DFT results

amorphous SiO2 with 1.4 free OH per nm², etch step (*O)2SiF2 + HCl(g) → (*O)SiClF2 + *OH (HCl breaking the Si-O back bond; once the site has reacted with 1 HF), at the Si that starts bonded to F at 1.58, F at 1.58, O at 1.59 and O at 1.61 Å, whose 1.59 Å bond breaks, 1.45 nm² cell by r2SCAN+rVV10 (remark: not checked against measurements; one patch of a glass that a learned potential made; one site of one small amorphous model; the surface is metastable, as it has a lower form) -> adsorption energy of the pre-reaction complex (negative if exothermic) -0.39 eV, E(product) − E(separated reactants) 0.21 eV, reaction energy from separated reactants to product at the most favorable site found -0.32 eV